First-principles data

Mg-doped tetragonal (P42/nmc) ZrO2 with Mg on 6.25% of cation sites and compensating vacancies on 3.12% of O sites, +2% biaxial strain relative to the polar phase's (111) plane, lowest-energy orientation for this phase, one Zr30Mg2O62 SQS cell by r²SCAN+rVV10 (remark: the tetragonal cell is distorted, and is tetragonal only on average) -> cell volume divided by the number of cation sites 34.00 Å³, average in-plane normal stress, (σ1 + σ2)/2, tension positive 4.1 GPa
non-polar orthorhombic (Pbcn) Hf0.5Zr0.5O2, clamped to the polar phase's (001) plane at 0% biaxial strain, in its own lowest orientation, one quasi-random Hf16Zr16O64 cell by r²SCAN+rVV10 -> cell volume divided by the number of cation sites 37.11 Å³, average in-plane normal stress, (σ1 + σ2)/2, tension positive 4.7 GPa
Ca-doped monoclinic Hf0.5Zr0.5O2 (P21/c) with Ca on 3.12% of cation sites and charge-compensating vacancies on 1.56% of O sites, +2% biaxial strain relative to the polar phase's (001) plane, lowest-energy orientation for this phase, one Zr16Hf15CaO63 SQS cell by r²SCAN+rVV10 -> cell volume divided by the number of cation sites 34.97 Å³, average in-plane normal stress, (σ1 + σ2)/2, tension positive -0.2 GPa
Pca2₁ ZrO2 with 3.12% Zn on cation sites, compensated by vacancies on 1.56% of O sites, (111) film, εxx = εyy = 0%, single SQS cell (Zr31ZnO63) by r²SCAN+rVV10 -> cell volume divided by the number of cation sites 33.96 Å³, mean polar shift of the anions from ideal fluorite positions 0.271 Å, average in-plane normal stress, (σ1 + σ2)/2, tension positive 0.4 GPa
Ca and Ti co-doped wurtzite AlN (16.7% and 16.7% of cation sites, respectively), (0001) film, εxx = εyy = -1%, single SQS cell (Al32Ca8Ti8N48) by r²SCAN+rVV10 -> cell volume divided by the number of cation sites 23.06 Å³, c/a 1.599, u_avg (wurtzite internal parameter) 0.3838, average in-plane normal stress, (σ1 + σ2)/2, tension positive -3.2 GPa
Ce-doped tetragonal ZrO2 (P42/nmc) with 12.5% of the cation sites substituted, -2% biaxial strain relative to the polar phase's (001) plane, lowest-energy orientation for this phase, one Zr28Ce4O64 SQS cell by r²SCAN+rVV10 -> cell volume divided by the number of cation sites 34.18 Å³, average in-plane normal stress, (σ1 + σ2)/2, tension positive -2.5 GPa
wurtzite Zn0.67Mg0.33O:Hf with 2.08% cation-site substitution and 2.08% of cation sites vacant for charge compensation, σ = 0, single SQS configuration, Zn30Mg16HfO48 by r²SCAN+rVV10 -> cell volume divided by the number of cation sites 23.45 Å³, c/a 1.554, u_avg (wurtzite internal parameter) 0.3989
La-doped wurtzite AlN with La on 8.33% of cation sites, zero stress, single Al44La4N48 SQS, homogeneous polarization switching via the nonpolar h-BN-like phase by r²SCAN+rVV10 -> transition-state cell volume normalised by the number of cation sites 21.25 Å³, transition-state c/a ratio 1.287, computed energy band gap (at the transition state) 2.9 eV
antipolar orthorhombic (Pbca) Hf0.5Zr0.5O2 with Mg on 3.12% of the cation sites and compensating vacancies on 1.56% of the O sites, clamped to the polar phase's (111) plane at +3% biaxial strain, in its own lowest orientation, one quasi-random Zr16Hf15MgO63 cell by r²SCAN+rVV10 -> cell volume divided by the number of cation sites 34.60 Å³, average in-plane normal stress, (σ1 + σ2)/2, tension positive 11.0 GPa
wurtzite Al0.75Sc0.25N with La on 16.7% of the cation sites, (0001) film at +2% biaxial strain, one quasi-random Al28Sc12La8N48 cell, lowest unconstrained path found for polarization reversal in 48 formula units by r²SCAN+rVV10 -> transition-state cell volume normalised by the number of cation sites 26.23 Å³, transition-state c/a ratio 1.500, computed energy band gap (at the transition state) 2.5 eV
layered hexagonal AlN doped with 8.33 cat% Gd, held flat, on a wurtzite-phase (0001) template at 0% epitaxial strain, single quasirandom Al44Gd4N48 supercell by r²SCAN+rVV10 -> cell volume divided by the number of cation sites 19.83 Å³, c/a 1.439, average in-plane normal stress, (σ1 + σ2)/2, tension positive -29.6 GPa
Zn and Hf co-doped wurtzite AlN (25% and 25% of cation sites, respectively), σ = 0, Al24Zn12Hf12N48 SQS (one configuration), lowest path found for P reversal of 48 f.u., no constraint on the path by r²SCAN+rVV10 -> transition-state cell volume normalised by the number of cation sites 23.84 Å³, transition-state c/a ratio 1.539, computed energy band gap (at the transition state) 2.0 eV
polar orthorhombic (Pca21) Hf0.5Zr0.5O2 with La on 6.25% of the cation sites, Si on 3.12% of the cation sites and compensating vacancies on 1.56% of the O sites, stress-free, one quasi-random Zr15Hf14La2SiO63 cell, lowest unconstrained path found for polarization reversal in 32 formula units by r²SCAN+rVV10 -> transition-state cell volume normalised by the number of cation sites 34.49 Å³, computed energy band gap (at the transition state) 4.3 eV
Si-doped tetragonal HfO2 (P42/nmc) with 6.25% of the cation sites substituted, +3% biaxial strain relative to the polar phase's (111) plane, lowest-energy orientation for this phase, one Hf30Si2O64 SQS cell by r²SCAN+rVV10 (remark: the tetragonal cell is distorted, and is tetragonal only on average) -> cell volume divided by the number of cation sites 33.65 Å³, average in-plane normal stress, (σ1 + σ2)/2, tension positive 4.1 GPa
Y,Ce-codoped polar orthorhombic (Pca2_1) Hf0.5Zr0.5O2 with Y on 6.25% and Ce on 3.12% of the cation sites and compensating vacancies on 1.56% of the O sites, stress-free, single Zr15Hf14Y2CeO63 special quasirandom structure, collective polarization reversal through the nonpolar tetragonal intermediate by r²SCAN+rVV10 -> transition-state cell volume normalised by the number of cation sites 34.05 Å³, computed energy band gap (at the transition state) 2.5 eV
wurtzite AlN with Mg on 8.33% of the cation sites and Si on 8.33% of the cation sites, (0001) film at +3% biaxial strain, one quasi-random Al40Mg4Si4N48 cell by r²SCAN+rVV10 -> cell volume divided by the number of cation sites 21.70 Å³, c/a 1.526, u_avg (wurtzite internal parameter) 0.3904, average in-plane normal stress, (σ1 + σ2)/2, tension positive 12.2 GPa
polar orthorhombic (Pca21) HfO2 with Zr on 50% of the cation sites, with the dopants filling adjacent cation planes in turn, normal to the polar phase's c axis, stress-free, Hf16Zr16O64 cell by r²SCAN+rVV10 -> cell volume divided by the number of cation sites 33.49 Å³, mean polar shift of the anions from ideal fluorite positions 0.287 Å
GaN constrained to the flat-layered hexagonal structure with Sc (33.3% of total cations) progressively filling consecutive cation layers stacked along [0001], Ga32Sc16N48 supercell, cell shape and volume relaxed to zero stress by r²SCAN+rVV10 -> cell volume divided by the number of cation sites 23.39 Å³, c/a 1.276
tetragonal (P42/nmc) HfO2 with Er on 6.25% of the cation sites and compensating vacancies on 1.56% of the O sites, clamped to the polar phase's (111) plane at +2% biaxial strain, in its own lowest orientation, one quasi-random Hf30Er2O63 cell by r²SCAN+rVV10 (remark: the tetragonal cell is distorted, and is tetragonal only on average) -> cell volume divided by the number of cation sites 33.71 Å³, average in-plane normal stress, (σ1 + σ2)/2, tension positive 2.2 GPa
Al-doped tetragonal (P42/nmc) ZrO2 with Al on 6.25% of cation sites and compensating vacancies on 1.56% of O sites, -2% biaxial strain relative to the polar phase's (001) plane, lowest-energy orientation for this phase, one Zr30Al2O63 SQS cell by r²SCAN+rVV10 -> cell volume divided by the number of cation sites 32.52 Å³, average in-plane normal stress, (σ1 + σ2)/2, tension positive -7.4 GPa
cubic rocksalt (B1) AlN with 29.2% scandium substitution on the cation sublattice, σ = 0, single SQS configuration, Al34Sc14N48 by r²SCAN+rVV10 -> cell volume divided by the number of cation sites 18.40 Å³
polar orthorhombic (Pca21) ZrO2 with Gd on 6.25% of the cation sites and compensating vacancies on 1.56% of the O sites, (001) film at -2% biaxial strain, one quasi-random Zr30Gd2O63 cell, uniform polarization reversal with oxygen crossing the cation planes, through Pbcm by r²SCAN+rVV10 (remark: 4f levels left out) -> transition-state cell volume normalised by the number of cation sites 33.08 Å³, computed energy band gap (at the transition state) 3.6 eV
antipolar orthorhombic (Pbca) HfO2 doped with 6.25 cat.% Ti, 0% biaxial strain relative to the polar phase's (111) plane, lowest-energy orientation for this phase, one Hf30Ti2O64 SQS cell by r²SCAN+rVV10 -> cell volume divided by the number of cation sites 32.68 Å³, average in-plane normal stress, (σ1 + σ2)/2, tension positive 1.3 GPa
tetragonal P42/nmc Hf0.5Zr0.5O2 with Ge and Ti substituting 6.25% and 6.25% of the cations, respectively, σ = 0, single SQS configuration, Hf14Zr14Ge2Ti2O64 by r²SCAN+rVV10 -> cell volume divided by the number of cation sites 33.09 Å³